1. cleavage of the Ga–O bond by aqueous F⁻ in the Ga(OH)2(H2O)-OGa(OH)2(H2O) cluster model of Ga2O3, with 3 extra explicit water molecules and 1 M etchant, route where the new group first attaches to the metal: r2SCAN-D4/SMD//B3LYP-D4 (remark: this method missed its lab check; includes the metal's uptake of water; the metal may hold too few waters; forms with a further bridge, which can be much lower, were left out) Gibbs energy of the reactant complex relative to the separated reactants (25 °C) -14.4 kJ/mol, Gibbs energy of the first transition state relative to the separated reactants (Ga-F forms, 25 °C) 13.7 kJ/mol, Gibbs energy of the intermediate relative to the separated reactants (with the bond whole and a new group other than water on the metal, 25 °C) -24.0 kJ/mol, Gibbs energy of the second transition state relative to the separated reactants (Ga-O breaks, 25 °C) -1.8 kJ/mol, Gibbs energy of the product complex relative to the separated reactants (25 °C) -15.5 kJ/mol
2. H interstitial in an amorphous In-Ga mixed oxide (In:Ga = 1:2 by moles of metal), mean of the samples: HSE06 (relaxed in HSE06) + transition-state theory with r2SCAN prefactors (remark: a learned potential made the glass; the activation energy is too high, to judge by measurements) log10 of the defect's diffusivity in cm²/s (at 100 °C, Fermi level at the conduction band minimum, with trapping at charge -1) -19.5, log10 of the defect's diffusivity in cm²/s (at 200 °C, Fermi level at the conduction band minimum, with trapping at charge -1) -15.6, log10 of the defect's diffusivity in cm²/s (at 300 °C, Fermi level at the conduction band minimum, with trapping at charge -1) -13.1, log10 of the defect's diffusivity in cm²/s (at 400 °C, Fermi level at the conduction band minimum, with trapping at charge -1) -11.4
3. an adatom of O on free-standing monolayer GaSe: HSE06 (remark: the same atoms are lower as another defect; such sites, shapes and spins missed their lab check) net spin moment (charge 0) 0.0 μB, distance from the O atom to its nearest neighbour, Se (charge 0) 1.74 Å, height of the O atom above the sheet's outer atomic plane (charge 0) 0.34 Å, Bader charge of the O atom (charge 0) -1.15 e, net spin moment (charge -1) 1 μB, distance from the O atom to its nearest neighbour, Se (charge -1) 1.75 Å
4. Ti-doped polar orthorhombic HfO2 (Pca2₁) with Ti on 12.5% of cation sites, Hf28Ti4O64 SQS (one configuration), (111) film, in-plane strain 0% biaxial, single domain, long axis labelled 1, polarization axis labelled 3 with its sense taken from the fluorite parent: r2SCAN+rVV10 (remark: not checked against measurements) elastic constant C11 335 GPa, elastic constant C22 401 GPa, elastic constant C33 390 GPa, elastic constant C23 120 GPa, elastic constant C13 82 GPa, elastic constant C12 122 GPa
5. Si3N4, recoiling N atom, β-Si3N4 structure, off the threefold axes, bonded to 3 Si, 182-atom cell at 0 K, kicked along [0.21 -0.78 0.57 1], 27° from pointing at a bonded neighbour, on a line that passes 0.8 Å from the Si atom 1.5 Å ahead, one trajectory after a recoil of 24.8 eV: r2SCAN molecular dynamics kinetic energy of the struck atom (at 2.49 fs) 19.83 eV, kinetic energy of the struck atom (at 3.91 fs) 12.92 eV, kinetic energy of the struck atom (at 5.73 fs) 8.36 eV, kinetic energy of the struck atom (at 7.79 fs) 9.54 eV, kinetic energy of the struck atom (at 11.76 fs) 8.18 eV, kinetic energy of the struck atom (at 17.49 fs) 5.62 eV
6. cyclo[C(CH2CH3)(SiH)CHCHCHCH] adsorbate on IrSi(011) with Si termination (axes b < a < c): optB88-vdW//rev-vdW-DF2 (remark: the same calculation in rev-vdW-DF2 missed its lab check) formation energy (against CH4(g), SiH4(g) and H2(g)) 4.87 eV
7. O interstitial in an amorphous In-Ga mixed oxide (In:Ga = 1:1 by moles of metal), at a site where it rests at charge 0 as a peroxide ion, with O bonded to Ga at 1.95 Å, and O bonded to Ga at 1.92 Å, Ga at 1.96 Å: r²SCAN (remark: a learned potential made the glass; not checked against measurements, and a related check on crystals missed; one site in one model) transition level above valence band (0/-2) 0.87 eV
8. B19 MoRh (Pmma), axes b < a < c: r²SCAN (remark: the lattice has imaginary phonons at 295 K in one or more functionals) lattice constant a 4.405 Å, lattice constant b 2.735 Å, lattice constant c 4.809 Å